Task: estimate the EAM (force field) result for NiAgAl₂ (space group R3m, #160) (-3% biaxial strain in the (0001) plane) (remark: doubtful: it relaxed to a cell whose proportions differ from the given one's by over 8%).
Answer: strain energy Es 17.62 meV per atom and average in-plane stress (tensile positive) -6.296 GPa